First-principles data

Crystal & Space group & Case & Functional & Remark & Result \\
\hline
a-GaZnO (Ga:Zn = 5:1) & - & O atom (bonded to 2 Ga and 1 Zn at 1.81 to 2.02 Å), quenched sample no. 5, free of defects & HSE06 on r2SCAN geometries & such values missed their lab check; a learned potential made the glass & quadrupole coupling C_Q of ¹⁷O 5.39 MHz \\
alpha-Al2O3 & R-3c & Ag on Al's site, charge +1, spin 1/2, about C1 symmetry, nucleus: O with 4 Al at 1.84 to 2.01 Å, 4.22 Å from the atom with the most spin & HSE & - & net p spin on the atom (in its PAW sphere) 0.015 electrons \\
Ru(0001) with a (2×2) O adlayer at quarter-monolayer coverage in hcp hollows & - & gain peak (mostly the antisymmetric C-H stretch of CH3 bonded to Pt; the lower in wavenumber of 2 such) in the infrared difference spectrum (after less before, reacting groups only, field normal to the surface, 20 cm-1 line width) of the step Pt(MeCp)Me3 → C9H15Pt* + H* (Pt(MeCp)Me3 dissociates at a C-H bond of the ring's methyl), cell area 1.0 nm² & r2SCAN+rVV10 & such values missed their lab check in r2SCAN+rVV10; the product may have lower forms & harmonic wavenumber 3090 cm-1 \\
zinc-blende gallium arsenide & F$\bar{4}$3m & Ag replacing Ga, spin-1/2 center with charge -1 and roughly C1 symmetry & PBEsol on HSE06 geometries & sensitive to the k-mesh & net spin on all the Ag atoms 0.11 electrons; net spin on all the As atoms 0.74 electrons; net spin on all the Ga atoms 0.15 electrons \\
a-InZnO (In:Zn = 2:1) & - & O atom (neighbours In at 2.09 Å (which has 4 O), In at 2.15 Å (6 O), In at 2.16 Å (3 O); 2.3 Å from the defect) at an O vacancy (charge 0; the missing O was bonded to 2 In and 2 Zn; nearest metals In at 1.7 Å, Zn at 2.2 Å, In at 2.4 Å, Zn at 2.6 Å and Zn at 3.3 Å), 1 eV smearing, energy calibration from the experimental ZnO peak position & LAK with a full core hole on r2SCAN geometries & such values missed their lab check; a learned potential made the glass & onset of the O K-edge absorption (where the cross-section reaches 0.25 Mb) 530.52 eV; centroid of the O K-edge absorption (over 528 to 548 eV) 538.10 eV; peak energy of the O K-edge absorption (1st of 3 peaks) 533.0 eV; peak energy of the O K-edge absorption (2nd of 3 peaks) 537.0 eV; peak energy of the O K-edge absorption (3rd of 3 peaks) 540.9 eV \\
Si dangling bond with three N back-bonds and added SH near the Si$_3$N$_4$ interface on the polar faces of GaN & - & 1.0 Å inside the a-Si$_3$N$_4$ layer, measured from interface 2 with the N-face (000$\bar{1}$) of GaN & HSE & one site in one model; the passivant doesn't stay bonded at the defect; the defect moves or rebonds away from this site & net spin moment (charge state +4) 0.00 μB \\
first-order saddle point on the gas-phase protolysis pathway from GeH$_2$Cl$_2$ + H$_2$ to GeH$_3$Cl + HCl & - & singlet-state reaction & ωB97X-D3(BJ) & - & H-Cl distance (forming bond) 1.75 Å; H-Cl Mayer bond order (forming bond) 0.27 \\
rutile germanium dioxide & - & Hg replacing Ge, total magnetic moment 2 μB for q = 0 and 1 μB for q = -1 & HISS & this method missed its lab check & transition level above valence band (0/-1) 2.12 eV; transition level below conduction band (0/-1) 2.92 eV \\